Computed values

AlBNP (space group R3m), neutral phosphorus vacancy (V_P), 64-atom cell by r2SCAN+D3(BJ) (remark: doubtful: the moment doesn't fit the electron count, so bands are partly filled on this k-mesh) => M_tot per cell 0.778 μ_B, maximum site-projected spin moment 0.088 μ_B
MgCdZn2Se4 (space group I-42m), Cu substituting for Mg, 1 in 5 by SCAN+rVV10 => M_tot per cell 0.999 μ_B, maximum site-projected spin moment 0.312 μ_B
Ni2RhIr (space group P4mm), aluminum-on-nickel substitution (Al_Ni) (next to 4 Ir and 8 Ni), 1 in 16 by DFT-r2SCAN (remark: doubtful) => M_tot per cell 11.6 μ_B
K2AlH5 (space group P4/mmm), neutral H vacancy (2-fold site), 32-atom cell by DFT-PBEsol => M_tot per cell 1 μ_B, maximum site-projected spin moment 0.024 μ_B
Sc2H2ClBr3 (space group P3m1), sulfur-on-bromine substitution (S_Br) (site 3 of 3), 1 in 12 by rVV10 (remark: doubtful: the moment doesn't fit the electron count, so bands are partly filled on this k-mesh) => M_tot per cell 0.556 μ_B, maximum site-projected spin moment 0.178 μ_B
Ni3CaO4 (space group Pm-3n), phosphorus-on-oxygen substitution (P_O), 1 in 16 by HISS => M_tot per cell 1 μ_B, maximum site-projected spin moment 0.398 μ_B
rhombohedral LaAlO3 (space group R-3c), Ti substituting for La, 1 in 8 by r2SCAN+D3(BJ) => M_tot per cell 1 μ_B
Co7Ta (space group Fm-3m), molybdenum-on-tantalum substitution (Mo_Ta), 1 in 4 by BEEF-vdW (remark: doubtful) => M_tot per cell 34.83 μ_B
fct PtCo, antimony-on-cobalt substitution (Sb_Co), 1 in 16 by DFT-PBEsol (remark: doubtful) => M_tot per cell 32.87 μ_B
6H-SiC, copper-on-silicon substitution (Cu_Si) (site 1 of 3), 1 in 24 by GAM (remark: doubtful) => M_tot per cell 1.039 μ_B
Sn3O4 (space group P21/c), tungsten-on-tin substitution (W_Sn) (6-fold site), 1 in 12 by DFT-PBEsol (remark: doubtful: the moment doesn't fit the electron count, so bands are partly filled on this k-mesh) => M_tot per cell 0.963 μ_B, maximum site-projected spin moment 0.835 μ_B
half-Heusler TaCoSn (space group F-43m), Mo substituting for Ta, 1 in 8 by DFT-r2SCAN (remark: doubtful: the moment doesn't fit the electron count, so bands are partly filled on this k-mesh) => M_tot per cell 0.630 μ_B, maximum site-projected spin moment 0.113 μ_B
Cd5MgS2Te4 (space group P3m1), antimony-on-tellurium substitution (Sb_Te) (site 3 of 4), 1 in 12 by DFT-r2SCAN (remark: doubtful: the moment doesn't fit the electron count, so bands are partly filled on this k-mesh) => M_tot per cell 0.555 μ_B, maximum site-projected spin moment 0.144 μ_B
ZnCd3Se3Te (space group Pmm2), neutral cadmium vacancy (V_Cd) (site 3 of 3), 32-atom cell by r2SCAN+rVV10 (remark: doubtful) => M_tot per cell 0.317 μ_B, maximum site-projected spin moment 0.032 μ_B
SrGa2B2O7 (space group Cmcm), neutral Ga vacancy, 48-atom cell by r2SCAN+D3(BJ)-ATM => M_tot per cell 3 μ_B, maximum site-projected spin moment 0.727 μ_B
Fe4CaSr3O12 (space group P4/mmm), ruthenium-on-iron substitution (Ru_Fe), 1 in 8 by r2SCAN+rVV10 (remark: doubtful) => M_tot per cell 31.27 μ_B
LaVO4 (space group P21/c), In substituting for V, 25% In by DFT-HSE06 (remark: doubtful: two programs disagree under PBEsol) => M_tot per cell 2 μ_B, maximum site-projected spin moment 0.919 μ_B
Zr2HfS6, tantalum-on-hafnium substitution (Ta_Hf) in a sheet, 1 in 4 by DFT-PBEsol (remark: doubtful: the k-mesh, or the interpolation on it, may be too coarse) => M_tot per cell 0.308 μ_B, maximum site-projected spin moment 0.025 μ_B
AgKCsSb (space group P21/m), neutral interstitial antimony (Sb_i), 32-atom cell by r2SCAN+rVV10 => M_tot per cell 1 μ_B, maximum site-projected spin moment 0.205 μ_B
MgCrGaS4 (space group Imma), Sb substituting for S (next to 1 Cr, 2 Ga and 1 Mg), 1 in 16 by DFT (LDA) (remark: doubtful: the moment doesn't fit the electron count, so bands are partly filled on this k-mesh) => M_tot per cell 11.67 μ_B, maximum site-projected spin moment 2.669 μ_B
UOS (space group P4/nmm), As substituting for S, 1 in 8 by DFT-r2SCAN => M_tot per cell 15 μ_B, maximum site-projected spin moment 1.971 μ_B
orthorhombic MnCu2GeS4, neutral germanium vacancy (V_Ge), 32-atom cell by DFT-PBEsol => M_tot per cell 16 μ_B, maximum site-projected spin moment 3.640 μ_B
Mg3HgZn2Te6 (space group P3m1), Ag substituting for Hg, 1 in 4 by DFT-HSE06 (remark: doubtful) => M_tot per cell 0.000 μ_B, maximum site-projected spin moment 0.000 μ_B
rock-salt CdS (space group Fm-3m), Gd substituting for Cd, 1 in 16 by DFT-r2SCAN (remark: doubtful) => M_tot per cell 7.776 μ_B, maximum site-projected spin moment 6.989 μ_B